First-principles data

1. Hf0.5Zr0.5O2:(Ga,Ta) in the polar Pca2₁ phase, on 6.25% and 6.25% of cation sites respectively, stress-free, one quasi-random Hf14Zr14Ga2Ta2O64 cell: r2SCAN (remark: not checked against measurements) ⟨ε_∞⟩ 4.89
2. polar o-phase ZrO2 with Si replacing 12.5% of the cations plane by plane, in adjacent cation planes normal to its a axis, stress-free, Zr28Si4O64 cell: LDA (remark: not checked against measurements) ⟨ε_∞⟩ 5.33
3. polar orthorhombic (Pca21) ZrO2 with Gd on 6.25% of the cation sites and F on 3.12% of the anion sites, stress-free, one quasi-random Zr30Gd2O62F2 cell: HSE06 (remark: not checked against measurements) ⟨ε_∞⟩ 4.58
4. monoclinic ZrO2, space group P21/c, doped with erbium (12.5% of cation sites) and containing 3.12% compensating oxygen vacancies, stress-free, one quasi-random Zr28Er4O62 cell: PBEsol (remark: not checked against measurements) ⟨ε_∞⟩ 5.11
5. polar orthorhombic (Pca21) ZrO2 with Sc on 6.25% of the cation sites and Mo on 3.12% of the cation sites, stress-free, one quasi-random Zr29Sc2MoO64 cell: HSE06 (remark: not checked against measurements) ⟨ε_∞⟩ 4.70
6. gadolinium and cerium co-doped monoclinic ZrO2 (P21/c) on 6.25% and 3.12% of cation sites respectively, with 1.56% of O sites vacant for charge compensation, stress-free, one quasi-random Zr29Gd2CeO63 cell: r2SCAN (remark: not checked against measurements) ⟨ε_∞⟩ 4.86
7. monoclinic ZrO2, space group P21/c, doped with gallium (6.25% of cation sites) and containing 1.56% compensating oxygen vacancies, stress-free, one quasi-random Zr30Ga2O63 cell: r2SCAN (remark: not checked against measurements) ⟨ε_∞⟩ 4.77
8. ZrO2 in the tetragonal P42/nmc structure with Tm replacing 18.8% of the cations, charge-balanced by vacancies on 4.69% of the O sites, stress-free, one quasi-random Zr26Tm6O61 cell: PBEsol (remark: not checked against measurements; nearer to cubic than to tetragonal) ⟨ε_∞⟩ 5.31
9. P42/nmc-phase ZrO2 with 1.56% O-site vacancies left uncompensated, clamped to the polar phase's (001) plane at 0% biaxial strain, in its own lowest orientation, Zr32O63 cell: r2SCAN (remark: not checked against measurements) ⟨ε_∞⟩ 5.24
10. ZrO2 in the tetragonal P42/nmc structure with Sr replacing 3.12% of the cations, charge-balanced by vacancies on 1.56% of the O sites, clamped to the polar phase's (001) plane at 0% biaxial strain, in its own lowest orientation, one quasi-random Zr31SrO63 cell: LDA (remark: not checked against measurements) ⟨ε_∞⟩ 5.47
11. lanthanum and cerium co-doped monoclinic Hf0.5Zr0.5O2 (P21/c) on 12.5% and 6.25% of cation sites respectively, with 3.12% of O sites vacant for charge compensation, stress-free, one quasi-random Hf13Zr13La4Ce2O62 cell: HSE06 (remark: not checked against measurements) ⟨ε_∞⟩ 4.37
12. Hf0.5Zr0.5O2 in the tetragonal P42/nmc structure with Al replacing 12.5% of the cations, charge-balanced by vacancies on 3.12% of the O sites, clamped to the polar phase's (001) plane at -2% biaxial strain, in its own lowest orientation, one quasi-random Hf14Zr14Al4O62 cell: r2SCAN+rVV10 (remark: not checked against measurements; the tetragonal cell is distorted, and is tetragonal only on average) ⟨ε_∞⟩ 4.70